First-principles data

[HSE06+D3(BJ)] W replacing Hf near the interface of amorphous HfO2 on a single WS2 layer, at a depth of 2.2 Å in amorphous HfO2 from interface 1, 7-fold coordinated by O (remark: one site in one model; shallow levels aren't counted; its depth differs with its charge): stable defect charge at EF = EV of 1L-WS2 = 2 e, thermodynamically stable charge state q at EF = Ec of monolayer WS2 = 1 e